Computed values

(100) surface of Si₀.₅Ge₀.₅ in the 2×1 reconstruction with one Cl at each end of every dimer, etch step (*Ge)(*Si)(*SiCl)GeCl + H(g) → (*Ge)(*Si)GeHCl + *SiCl• (H• breaking the Ge-Si dimer bond, from the Ge side), at a site with one Ge that starts bonded to Cl at 2.16, Si at 2.41, Si at 2.47 and Ge at 2.44 Å, whose 2.47 Å bond breaks, 1.22 nm² cell
functional: rev-vdW-DF2//r²SCAN+rVV10
remark: not checked against measurements; one random arrangement of the alloy
relative energy of the product (separated reactants = 0): -1.31 eV

sapphire (aluminum oxide), Pt_Al, charge 0, spin 1/2, about C1 symmetry, nucleus: O with 3 Al at 1.80 to 1.92 Å and 1 Pt at 2.14 Å, 2.14 Å from the atom with the most spin
functional: HSE
integrated p spin density inside the atomic PAW sphere: 0.117 electrons

freestanding (001)-oriented monoclinic HfO₂ (P21/c) thin film with a thickness of 6 cation layers, 2×1 cell with bare faces: 2 Sm substituted for Hf, 1 V_O, 53 Å² cell, dopant layer = 2nd cation layer from the surface
functional: LDA on r²SCAN+rVV10 geometries
remark: the same calculation in r2SCAN+rVV10 missed its lab check; includes a move of the O vacancy to the surface; the doped film is only metastable with the dopants in the middle
E_seg (vs. film center, < 0 favorable): -0.532 eV per Sm

bare RuO₂(110) surface, ordered monolayer of the carboxylic acid C13H26O2 (R-COOH → RCOO* + H*, R = dodecyl, H* on a surface anion), molecules packed at 3.4 per nm², 2 to a cell
functional: rev-vdW-DF2
remark: not checked against measurements; r2SCAN+rVV10's magnetism here may be an artefact
bare-substrate work function: 5.68 eV

monoclinic zirconium dioxide [P2₁/c], La_Zr–Sc_Zr center, charge -1, spin 1/2, about C1 symmetry, nucleus: Zr with 7 O at 2.03 to 2.35 Å, 3.84 Å from the atom with the most spin
functional: HSE
remark: this charge is never the stable one; the isotropic part is numerically unsure by about 3 MHz; the isotropic part lacks core polarization
smallest-magnitude principal value of the ⁹¹Zr hyperfine tensor: 0.16 MHz
⁹¹Zr principal hyperfine coupling constant of intermediate magnitude: 0.29 MHz
⁹¹Zr hyperfine interaction tensor eigenvalue of greatest magnitude: -6.95 MHz

Mg-doped polar orthorhombic ZrO₂ (Pca2₁) with Mg on 6.25% of cation sites and charge-compensating vacancies on 3.12% of O sites, (111) film, 0% epitaxial strain, one Zr₃₀Mg₂O₆₂ SQS supercell
functional: r²SCAN+rVV10
mean anion polar displacement (fluorite reference): 0.234 angstrom

the first transition state in the aqueous cleavage of the Si-Si bond of Si(OH)3-Si(SiH3)(GeH3)2 (a cluster model of SiGe) by F⁻, 3 further explicit waters, etchant at 1 mol/L, associative path; at this point: Si-F forms
functional: B3LYP-D4/C-PCM
length of the Si–Si bond to the leaving group: 2.337 angstrom
imaginary-mode frequency ν_i (magnitude): 138 cm^-1
Si···F distance for the bond being formed: 2.230 angstrom
angle between the incoming and leaving groups at the reaction center: 80 degrees

gas-phase ion-pair formation e⁻ + NiMe2(cod) → NiMe2⁻ + cod⁺ + e⁻, cod: 1,5-cyclooctadiene
functional: ωB97M-V//ωB97X-D3(BJ)
remark: not checked against measurements
thermochemical threshold at 0 K: 8.34 eV

InF₃(01-12), ligand transfer F* + GaCl3 → Cl* + GaFCl2, which hands Cl to a top In atom (originally bonded to 6 F), lateral cell area of 1.17 nm²
functional: transition-state theory on HSE06-D3(BJ)//r²SCAN+rVV10
remark: r2SCAN+rVV10 missed its lab check on barriers; a higher saddle may lie on the way; the products lie above the transition state
log10 k_ads→TS (s⁻¹) at 150 °C, adsorbed state as reactant: 1.7
log10 k_ads→TS (s⁻¹) at 250 °C, adsorbed state as reactant: 3.6
log10 k_ads→TS (s⁻¹) at 350 °C, adsorbed state as reactant: 4.9

CoAl [Pm-3m], under a constant hydrostatic pressure of 8 GPa, in tension along [111], other stresses relaxed, stress and strain counted from the hydrostatic state
functional: r²SCAN
remark: run without spin, though a magnetic state lies lower at the highest stress
lateral strain ε_lat parallel to [1-10] at 30% axial extension: -5.7 %
lateral strain ε_lat parallel to [1-10] at 32.5% axial extension: -6.2 %

wurtzite aluminum nitride [P6₃mc], B_Al–Ge_Al center, charge -1, atom: N with 1 B at 1.39 Å and 2 Al at 1.84 to 1.85 Å, 1.4 Å from the defect
functional: HSE06 ΔSCF on r²SCAN geometries
remark: such values missed their lab check
N 1s XPS chemical shift relative to the defect-free host: -1.64 eV

TaHCl₄ + SiH₄ → TaH₂Cl₃ + SiH₃Cl (gas-phase ligand exchange)
functional: ωB97X-D3(BJ)
d(Ta–H) of the new bond in the first product: 1.74 angstrom
MBO(Ta–H) for the new bond in the first product: 0.98
q_Ta (Hirshfeld, product 1): 0.57 e
newly formed Si–Cl bond distance in product 2: 2.05 angstrom
Mayer bond order of the new Si-Cl bond in the second product: 1.13
net charge on Si in the second product from Hirshfeld population analysis: 0.34 e

a-In–Ga–Zn–O with cation ratio In:Ga:Zn = 2:1:3, Ga atom (bonded to 4 O; 3.69 Å from the defect) at an O vacancy (charge +2; the missing O was bonded to 2 In and 2 Zn; nearest metals Zn at 2.1 Å, In at 2.3 Å, In at 2.3 Å, Zn at 2.4 Å and Zn at 3.5 Å)
functional: r²SCAN
remark: not checked against measurements; a learned potential made the glass; without the cell's charged background, about 0.2 eV higher per unit of positive charge; with the core hole its sign may differ
initial-state ΔBE(Ga 1s) vs. the Ga mean in the defect-free film: 0.24 eV
initial-state Ga 1s core-level binding energy shift relative to the same atom in the defect-free structure: 0.02 eV

clean InP(111)A-2×2, reaction GaCl(g) → GaCl* (adsorption of a growth species), 1.80 nm² cell
functional: RPBE//r²SCAN+rVV10
remark: not checked against measurements
energy of adsorption (negative when energetically favourable): -0.70 eV

the aqueous cleavage of the Si-N bond of Si(NH2)3-N(SiH3)2 (a cluster model of silicon nitride) by H2O2 (keeping its O-O bond), 3 further explicit waters, etchant at 1 mol/L, an alternative to the lowest path found, associative path
functional: LC-ωPBE-D3(BJ)/SMD//B3LYP-D4
remark: this method missed its lab check; ωB97M-V's Si-N barriers are far below those from measured etch rates
effective activation Gibbs energy at 25 °C (maximum rise above the lowest preceding minimum, reactants included): 86.0 kJ mol⁻¹

4H-SiC (0001) bearing a single OH on each uppermost Si atom, ordered monolayer of the aminosilane C10H17NSi (O-H* + R-SiMe2(NMe2) → O-SiMe2R* + HNMe2, R = phenyl)
functional: r²SCAN+rVV10 on rev-vdW-DF2 geometries
remark: this kind of calculation missed its lab check; on the hexagonally stacked one of this polytype's two terraces; at one density or more, the reference surface relaxed to a lower form
grafting density σ with minimum energy per molecule (σ = 2.04, 2.44 or 3.05): 2.04 molecules/nm²

clean AlAs(001) c(4×4)β, reaction InCH3(g) → InCH3* (adsorption of a growth species), periodic cell with a 1.28 nm² cross section
functional: r²SCAN+rVV10
remark: a bond of the slab itself opens; its k-points omit Γ, so the gap may be too wide
energy of the highest occupied slab level before adsorption, vacuum-referenced: -5.33 eV
lowest empty level of the slab prior to adsorption, with respect to the vacuum level: -4.16 eV
slab HOMO after adsorption w.r.t. the vacuum level: -4.87 eV
lowest unoccupied orbital energy of the slab–adsorbate system, relative to vacuum: -4.00 eV

LiF [Fm-3m], cleavage on the (211) plane, cut between atomic planes 0.81 Å apart, with Li and F outermost on both sides
functional: r²SCAN+rVV10 on r²SCAN geometries
remark: not checked against measurements
sum of the unrelaxed surface energies of the two cleavage faces (γ_1 + γ_2): 4.37 J/m^2
maximum traction under rigid separation (estimated at the r2SCAN peak-traction opening): 22.5 GPa

IGZO [P2/m], Sn_Ga–Vac_In center, cation-ordered model, 6-fold O-coordinated In site, mean neighbour distance 2.19 Å, spin moment 2 μB at charge 0 and 1 μB at charge -1
functional: HISS
remark: one charge is never the lowest (negative U); the same atoms are lower as another defect; such values missed their lab check
structural relaxation energy of the q = 0 state from the atomic positions of the q = -1 state: 1.27 eV
mean number of phonons emitted (Huang–Rhys factor) on relaxing in charge state 0 from the charge -1 geometry: 40
1D effective phonon energy ħΩ, charge 0, 0/-1 CCD: 28 meV
structural relaxation energy of the q = -1 state from the atomic positions of the q = 0 state: 1.37 eV
mean number of phonons emitted (Huang–Rhys factor) on relaxing in charge state -1 from the charge 0 geometry: 38
1D effective phonon energy ħΩ, charge -1, 0/-1 CCD: 33 meV

reaction Ru(hfac)2(CO)2* → Ru(CF3C(O)CC(CF3)O)(hfac)(CO)2* + H* on Ru(0001) precovered with 13.2 Al per nm², 1.59 nm² cell, hfac: hexafluoroacetylacetonate
functional: r²SCAN+rVV10//rev-vdW-DF2
remark: the same calculation in rev-vdW-DF2 missed its lab check on clean surfaces' barriers; the barrier may be too high, as the path starts above the reactants' lowest state; the surface itself rearranges; the layer rearranges into a higher form than its reference, and a lower one may exist; the search may have missed a lower arrangement of the layer; the clean surface was searched harder than the layer
ΔE_a,app (covered − clean), with gas-phase reference states: 1.59 eV

palladium silicide [P-62m], Sc diffusion via vacancies, substituting for Pd, as a complex with a vacant Pd site
functional: optB86b-vdW on r²SCAN geometries
remark: the same calculation in r2SCAN missed its lab check
diffusion activation energy at constant vacancy concentration: 1.13 eV

W-for-Al substitution at the coincidence-site-lattice interface of RuAl(110) with O-terminated α-quartz SiO₂(0001), area per solute 1.26 nm², supercell with 10:6 surface cells, rotation angle 0°, in-plane strains in SiO₂ of 1.1% and -1%
functional: r²SCAN
remark: not checked against measurements; an idealized interface, with no sites tried inside the SiO2; the partner has distorted; may not be fully relaxed; the host has moments that may be an artifact; the interface was relaxed in a higher electronic state; the conductor would break within itself first; the fracture surfaces are metastable; the bare oxygen-rich face may have a lower form
fracture-surface segregation energy of a substitutional solute relative to bulk RuAl, solute on the RuAl side (negative if bound): 0.70 eV

otherwise H-passivated (110) surface of Si, band of the bend of SiH bonded to two Cl and Ge (the higher in wavenumber of 2 such; one mode per cell) at the reacting site after the step SiHCl3(g) → SiHCl2* + Cl* (at two bonded surface atoms (bare Ge and bare Ge)), lateral cell size 1.3 nm²
functional: rev-vdW-DF2
remark: the product may have lower forms
band position (harmonic approximation): 763 cm^-1

aqueous reaction H3PO4 + Al(OH)2(NHAlF2(H2O))(H2O) → P(O)(OH)2(OAlF2(H2O)) + Al(OH)2(NH2)(H2O), purely implicit solvation in pure water, undissociated molecules at 1 M
functional: PBE0-D3(BJ)/SMD//B3LYP-D4
remark: checked against only a few measurements
free-energy change ΔG from reactants to products at 25 °C: -58.8 kJ mol⁻¹